First-principles data

CH<sub>3</sub>CHI adsorbate on Ru(0001) with a preadsorbed chd density of 1.9 nm⁻², 1.59 nm² cell, chd: 1,3-cyclohexadiene by rev-vdW-DF2 (remark: this method missed its lab check on clean surfaces; an adsorbed state may be short-lived; the clean surface's cell may differ in width) → change in adsorption energy from the clean surface (positive if weaker) 0.17 eV